| Compound | Symmetry | Case | Method | Result |
|---|---|---|---|---|
| L10 PtPd | - | neutral antisite Pt on the Pd sublattice, Pd-rich environment, 32 atoms per supercell | GGA-PBE | E_f 0.1 eV |
| PdTiSi2 | P2_1/m, #11 | (010) facet, 3.5 Å thin film | PET-OMat-S (machine-learned potential) | surface energy γ 1.3 J m⁻² |
| rutile germanium(IV) oxide | P4_2/mnm, #136 | (001) facet, 7.2 Å thin film | GGA-PBEsol | surface energy γ 2.4 J m⁻² |
| Sn3Ge3N8 | R-3m | In substituting for Ge (4-fold site), 1 in 6 | GGA-PBEsol | maximum site-projected spin moment 0.090 μ_B |